Simulation summary

Task: estimate the PBEsol result for Ti6PtSn (space group #200).
Answer: Poisson's ratio (Hill) 0.300, polycrystalline longitudinal elastic wave velocity v_l 5.529 km s⁻¹, v_t (polycrystal) 2.953 km s⁻¹ and elastic Debye temperature θ_D 387.3 K